First-principles data

We ran PET-OMat-S (machine-learned potential) on tetragonal HfCuAg (I4mm) and found that its Hill-averaged shear modulus GH is 28.41 GPa, its Hill Young's modulus EH is 79.25 GPa, its elastic stiffness constant C11 is 132.5 GPa, its elastic stiffness constant C12 is 128.0 GPa, its elastic stiffness constant C13 is 107.1 GPa and its elastic stiffness constant C33 is 185.4 GPa.
We ran MACE-MPA-0 (machine-learned potential) on rhombohedral BaRhCu2 (R-3m) and found that its Hill-averaged shear modulus GH is 20.36 GPa, its Hill Young's modulus EH is 54.65 GPa, its elastic stiffness constant C11 is 135.1 GPa, its elastic stiffness constant C12 is 67.13 GPa, its elastic stiffness constant C13 is 17.38 GPa and its elastic stiffness constant C33 is 81.41 GPa.
When orthorhombic Sn3Si6C (Imm2) is calculated with PET-OMat-S (machine-learned potential), the Hill-averaged shear modulus GH is 40.79 GPa, the Hill Young's modulus EH is 103.4 GPa, the Voigt-Reuss-Hill Poisson ratio ν_VRH is 0.267, the Vickers hardness predicted by an empirical model is 6.160 GPa, the polycrystalline longitudinal sound velocity is 5.651 km/s and the transverse acoustic velocity vT in polycrystalline form is 3.185 km/s.
When orthorhombic GaAlPSb (Pmm2) is calculated with PET-MAD-S 1.6 (machine-learned potential), the Hill-averaged shear modulus GH is 35.82 GPa, the Hill Young's modulus EH is 90.24 GPa, the Voigt-Reuss-Hill Poisson ratio ν_VRH is 0.260, the Vickers hardness predicted by an empirical model is 5.409 GPa, the polycrystalline longitudinal sound velocity is 5.109 km/s and the transverse acoustic velocity vT in polycrystalline form is 2.912 km/s.
We ran PET-OMat-S (machine-learned potential) on tetragonal LiCuH (P4/mmm) (remark: doubtful: it relaxed to a cell whose proportions differ from the given one's by over 8%) and found that its Hill-averaged shear modulus GH is 29.69 GPa, its Hill Young's modulus EH is 77.69 GPa, its elastic stiffness constant C11 is 113.8 GPa, its elastic stiffness constant C12 is 84.78 GPa, its elastic stiffness constant C13 is 42.40 GPa and its elastic stiffness constant C33 is 76.33 GPa.
When AgCuGa2O4 (P-6m2) is calculated with MACE-MPA-0 (machine-learned potential), the Hill-averaged shear modulus GH is 52.51 GPa, the Hill Young's modulus EH is 139.3 GPa, the elastic stiffness constant C11 is 203.9 GPa, the elastic stiffness constant C12 is 75.03 GPa, the elastic stiffness constant C13 is 74.78 GPa and the elastic stiffness constant C33 is 394.7 GPa.
We ran PET-OMat-S (machine-learned potential) on hexagonal ScNb2Zn6 (P6/mmm) and found that its Hill-averaged shear modulus GH is 59.62 GPa, its Hill Young's modulus EH is 151.2 GPa, its elastic stiffness constant C11 is 206.8 GPa, its elastic stiffness constant C12 is 52.79 GPa, its elastic stiffness constant C13 is 82.42 GPa and its elastic stiffness constant C33 is 135.6 GPa.
When monoclinic PtSeSO8 (Cm) is calculated with MACE-MPA-0+D3(BJ) (machine-learned potential), the Hill-averaged shear modulus GH is 8.16 GPa, the Hill Young's modulus EH is 20.85 GPa, the highest Gamma-point phonon wavenumber of the calculated cell is 1210 cm⁻¹, the enthalpy of mixing ΔH_mix from the C2/m end members PtS2O8 and PtSe2O8 is 5.047 meV per atom and the Voigt-Reuss-Hill Poisson ratio ν_VRH is 0.277.
We ran MACE-MPA-0 (machine-learned potential) on rhombohedral BaPdNiAl (R3m) and found that its Hill-averaged shear modulus GH is 24.77 GPa, its Hill Young's modulus EH is 63.49 GPa, its elastic stiffness constant C11 is 107.7 GPa, its elastic stiffness constant C12 is 44.22 GPa, its elastic stiffness constant C13 is 16.56 GPa and its elastic stiffness constant C33 is 79.15 GPa.
When orthorhombic TiMo2VSi4 (Pmm2) is calculated with PET-MAD-S 1.6 (machine-learned potential), the Hill-averaged shear modulus GH is 80.65 GPa, the Hill Young's modulus EH is 209.5 GPa, the Voigt-Reuss-Hill Poisson ratio ν_VRH is 0.299, the polycrystalline longitudinal sound velocity is 6.875 km/s, the transverse acoustic velocity vT in polycrystalline form is 3.683 km/s and the θD from the mean sound velocity is 507.3 K.
When TaW3Mo4 (Pmmm) is calculated with PET-OMat-S (machine-learned potential), the Hill-averaged shear modulus GH is 120.5 GPa, the Hill Young's modulus EH is 313.6 GPa, the Voigt-Reuss-Hill Poisson ratio ν_VRH is 0.301, the polycrystalline longitudinal sound velocity is 5.440 km/s, the transverse acoustic velocity vT in polycrystalline form is 2.902 km/s and the θD from the mean sound velocity is 381.5 K.
We ran MACE-MPA-0 (machine-learned potential) on cubic AgPdP (F-43m) and found that its Hill-averaged shear modulus GH is 21.58 GPa, its Hill Young's modulus EH is 60.27 GPa, its elastic stiffness constant C11 is 143.5 GPa, its elastic stiffness constant C12 is 73.90 GPa, its elastic stiffness constant C44 is 15.52 GPa and its Voigt-Reuss-Hill Poisson ratio ν_VRH is 0.397.
When tetragonal Sr2ZnSe2F2 (P-4m2) is calculated with SevenNet-l3i5 (machine-learned potential), the Hill-averaged shear modulus GH is 26.19 GPa, the Hill Young's modulus EH is 67.41 GPa, the elastic stiffness constant C11 is 103.6 GPa, the elastic stiffness constant C12 is 22.93 GPa, the elastic stiffness constant C13 is 36.83 GPa and the elastic stiffness constant C33 is 75.90 GPa.
When HfTiO4 (I41/amd) is calculated with DFT (r2SCAN), the Hill-averaged shear modulus GH is 48.64 GPa, the Hill Young's modulus EH is 135.7 GPa, the elastic stiffness constant C11 is 353.4 GPa, the elastic stiffness constant C12 is 137.3 GPa, the elastic stiffness constant C13 is 141.2 GPa and the elastic stiffness constant C33 is 387.0 GPa.
When Ti3Cu2Al3 (P3m1) is calculated with PET-OMat-S (machine-learned potential), the Hill-averaged shear modulus GH is 44.29 GPa, the Hill Young's modulus EH is 115.5 GPa, the elastic stiffness constant C11 is 152.2 GPa, the elastic stiffness constant C12 is 80.48 GPa, the elastic stiffness constant C13 is 49.09 GPa and the elastic stiffness constant C33 is 222.1 GPa.
We ran PET-MAD-S 1.6 (machine-learned potential) on HfRhPdAg (Pmmm) and found that its Hill-averaged shear modulus GH is 71.35 GPa, its Hill Young's modulus EH is 186.9 GPa, its Voigt-Reuss-Hill Poisson ratio ν_VRH is 0.310, its polycrystalline longitudinal sound velocity is 4.492 km/s, its transverse acoustic velocity vT in polycrystalline form is 2.357 km/s and its θD from the mean sound velocity is 311.3 K.
We ran DFT-PBEsol on monoclinic Cs4SiCN4 (C2/m) and found that its Hill-averaged shear modulus GH is 7.32 GPa, its Hill Young's modulus EH is 19.82 GPa, its Voigt-Reuss-Hill Poisson ratio ν_VRH is 0.354, its polycrystalline longitudinal sound velocity is 2.817 km/s and its transverse acoustic velocity vT in polycrystalline form is 1.339 km/s.
We ran PET-OMat-S (machine-learned potential) on NbSbO5 (P4/n) and found that its Hill-averaged shear modulus GH is 37.40 GPa, its Hill Young's modulus EH is 89.08 GPa, its elastic stiffness constant C11 is 108.0 GPa, its elastic stiffness constant C12 is 14.86 GPa, its elastic stiffness constant C13 is 25.91 GPa and its elastic stiffness constant C33 is 83.83 GPa.
We ran N12 on tetragonal Sr3Sc2O5Te (P4/mmm) and found that its Hill-averaged shear modulus GH is 42.85 GPa, its Hill Young's modulus EH is 110.0 GPa, its elastic stiffness constant C11 is 173.5 GPa, its elastic stiffness constant C12 is 95.19 GPa and its elastic stiffness constant C13 is 44.63 GPa.
We ran PET-OMat-S (machine-learned potential) on Hg7S4Te3 (R3m) and found that its Hill-averaged shear modulus GH is 14.02 GPa, its Hill Young's modulus EH is 37.61 GPa, its elastic stiffness constant C11 is 61.39 GPa, its elastic stiffness constant C12 is 27.55 GPa, its elastic stiffness constant C13 is 27.19 GPa and its elastic stiffness constant C33 is 69.53 GPa.
We ran DFT (LDA) on tetragonal Zn2SnS4 (I-42m) and found that its Hill-averaged shear modulus GH is 27.71 GPa, its Hill Young's modulus EH is 69.51 GPa, its elastic stiffness constant C11 is 66.12 GPa, its elastic stiffness constant C12 is 33.24 GPa, its elastic stiffness constant C13 is 37.88 GPa and its elastic stiffness constant C33 is 75.51 GPa.
When tetragonal MgZr2Ti (P4/mmm) is calculated with MACE-MPA-0 (machine-learned potential), the Hill-averaged shear modulus GH is 34.70 GPa, the Hill Young's modulus EH is 90.35 GPa, the elastic stiffness constant C11 is 147.8 GPa, the elastic stiffness constant C12 is 21.43 GPa, the elastic stiffness constant C13 is 61.50 GPa and the elastic stiffness constant C33 is 99.55 GPa.
We ran PET-MAD-S 1.6 (machine-learned potential) on tetragonal Pd2GeSi (P4mm) and found that its Hill-averaged shear modulus GH is 45.12 GPa, its Hill Young's modulus EH is 121.0 GPa and its Voigt-Reuss-Hill Poisson ratio ν_VRH is 0.341.
We ran PET-OMat-S (machine-learned potential) on tetragonal Y4Ru3In (P4/mmm) and found that its Hill-averaged shear modulus GH is 38.02 GPa, its Hill Young's modulus EH is 100.5 GPa, its elastic stiffness constant C11 is 147.2 GPa, its elastic stiffness constant C12 is 70.91 GPa, its elastic stiffness constant C13 is 68.33 GPa and its elastic stiffness constant C33 is 137.1 GPa.